Simulation summary

With DFT (PBEsol), we obtain for (110)-twinned MnP-type NiSi with Si replaced by C at the twin boundary (1.47 at/nm² of solute) (remark: not checked against measurements) a segregation energy from the same sort of site in bulk NiSi (negative if bound) at the most stable site of -0.40 eV.